tetragonal PbSnZn2Te4 (I-4)
functional: BEEF-vdW
heat of formation: -0.3 eV/atom

monoclinic Ca3Ga2As4 (C2/c)
functional: r²SCAN
heat of formation: -1.0 eV/atom

hexagonal TiSiO4 (P6_3mc)
functional: PBEsol
heat of formation: -2.9 eV/atom

Ca5MgLa4 (P2/m)
functional: PBEsol
heat of formation: 0.0 eV/atom

InAlTe2 (Pnma)
functional: LDA
heat of formation: -0.3 eV/atom

tetragonal Sc2SbSe (P4/mmm)
functional: PBEsol
heat of formation: -1.3 eV/atom

trigonal ordered Sn1.5Si1.5C (P3m1)
functional: PET-OMat-S (machine-learned potential)
heat of formation: 0.2 eV/atom

tetragonal Ge4S2SeTe (P4mm)
functional: LDA
heat of formation: -0.2 eV/atom